DFT results

Calculations on the band of the torsion of CH3 bonded to C (mixed with the skeletal bend at N bonded to two C and Si; rock of CH3 bonded to C; one mode per cell) at the reacting site after the step O-SiMe3* + SiH2(NEt2)2 → O-SiH2(NEt2)* + SiMe3(NEt2) (earlier: SiMe3(NMe2) binds at O-H and loses NMe2 as HNMe2) on low-cristobalite SiO2(101) (single-silanol coverage: 4.9 nm⁻²) (1.6 nm² surface cell) with PBEsol (remark: not checked against measurements; the product may have lower forms; less sure, as it couples to atoms that were held) yield a per-cell infrared absorption intensity for light polarized normal to the surface of 0.4 km/mol. Calculations on B diffusion along the Σ13 (31-40)[0001] symmetric tilt grain boundary in hcp Ru with RPBE (remark: the same calculation in r2SCAN missed its lab check) yield an interstitial B Em ∥ [0001] of 1.08 eV and an interstitial B Em ∥ [5-720] of 2.18 eV. Calculations on a Li interstitial in monoclinic HfO2 (q = +1) with r2SCAN + T-matrix (remark: not checked against measurements; the defect's scattering is probably a little low; a charged defect's resonance can depend on the cell's size; the host's anharmonic force constants fit less well than usual) yield a lowest phonon scattering resonance frequency (sharp or broad) from phase-shift analysis of 5.7 THz. With ωB97M-V//r2SCAN+rVV10, we obtain for SiMe3Cl adsorbed on Ge(111), with one Cl on each top Ge atom (coverage 0.80 per nm², intact) (remark: not checked against measurements) an energy of adsorption, negative when adsorption is favorable of -0.33 eV.